Task: estimate the PBE result for a neutral missing O atom (next to 1 Cd and 3 Mn) in cadmium manganese oxide Cd2Mn3O8 (space group P63mc) (26-atom cell).
Answer: M_tot per cell 18 μ_B and largest single-site spin moment (m_max) 2.807 μ_B

Task: estimate the r2SCAN result for a neutral missing Mo atom in sodium molybdenum oxide Na2MoO4 (space group Fd-3m) (28-atom cell).
Answer: M_tot per cell 6 μ_B and largest single-site spin moment (m_max) 1.372 μ_B

Q: What does PBEsol give for a neutral Sc vacancy (site 2 of 3) in Sc3BiO6 (space group R3) (40-atom cell)?
A: The M_tot per cell is 0.998 μ_B and the largest single-site spin moment (m_max) is 0.152 μ_B.

Task: estimate the r2SCAN result for a neutral Sc interstitial in ScAlN2 (space group P3m1) (36-atom cell).
Answer: M_tot per cell 1 μ_B and largest single-site spin moment (m_max) 0.223 μ_B

Task: estimate the LDA result for substitutional O in C (space group Fmmm) (1 in 48).
Answer: M_tot per cell 0.012 μ_B and largest single-site spin moment (m_max) 0.001 μ_B

Q: What does PBEsol give for a substitutional Co impurity at the Fe site in iron arsenide FeAs2 (space group Pnnm) (1 in 8)?
A: The M_tot per cell is 0.969 μ_B and the largest single-site spin moment (m_max) is 0.436 μ_B.

Q: What does PBEsol+D3(BJ) give for a substitutional Ge impurity at the As site (next to 4 Al) in ordered In0.2Ga0.4Al0.4As (space group R3m) (20% Ge) (remark: doubtful)?
A: The M_tot per cell is 0.183 μ_B and the largest single-site spin moment (m_max) is 0.099 μ_B.

Q: What does PBE give for a neutral Ga-on-P antisite in AlGaP2 (space group P-4m2) (32-atom cell) (remark: doubtful)?
A: The M_tot per cell is 1.921 μ_B.

Q: What does PBE+D3 give for a substitutional F impurity at the O site (site 1 of 3) in SeO2 (space group Pmc21) (1 in 16) (remark: doubtful: the moment doesn't fit the electron count, so bands are partly filled on this k-mesh)?
A: The M_tot per cell is 0.778 μ_B and the largest single-site spin moment (m_max) is 0.287 μ_B.

Q: What does PBEsol give for a substitutional C impurity at the N site (site 1 of 5) in ordered Sc0.625Al0.375N (space group P-6m2) (4.17% C) (remark: doubtful)?
A: The M_tot per cell is 0.125 μ_B and the largest single-site spin moment (m_max) is 0.047 μ_B.

Task: estimate the rev-vdW-DF2 result for a neutral missing W atom (site 3 of 4) in ordered WSe1.75Te0.25 (space group P3m1) (36-atom cell) (remark: doubtful).
Answer: M_tot per cell 0.215 μ_B and largest single-site spin moment (m_max) 0.047 μ_B

Task: estimate the WC result for a substitutional N impurity at the O site (site 4 of 6) in SbTiNbO6 (space group P-1) (8.33% N).
Answer: M_tot per cell 1 μ_B and largest single-site spin moment (m_max) 0.593 μ_B

Task: estimate the LDA result for a neutral Mg vacancy in MgZnF4 (space group Cmmm) (24-atom cell).
Answer: M_tot per cell 2 μ_B and largest single-site spin moment (m_max) 0.194 μ_B

Task: estimate the RPBE result for a neutral missing Zn atom in wurtzite ZnS (space group P63mc) (under -0.5% of biaxial strain in the (0001) plane, 36-atom cell) (remark: doubtful: the moment doesn't fit the electron count, so bands are partly filled on this k-mesh).
Answer: M_tot per cell 1.25 μ_B and largest single-site spin moment (m_max) 0.245 μ_B

Q: What does PBE give for a neutral P-on-Ga antisite (site 2 of 2) in Ga3AlP4 (space group P-4m2) (32-atom cell) (remark: doubtful)?
A: The M_tot per cell is 0.222 μ_B and the largest single-site spin moment (m_max) is 0.028 μ_B.

Task: estimate the r2SCAN result for a substitutional Ba impurity at the K site in potassium magnesium phosphide KMgP (space group P4/nmm) (1 in 8) (remark: doubtful).
Answer: M_tot per cell 0.000 μ_B and largest single-site spin moment (m_max) 0.000 μ_B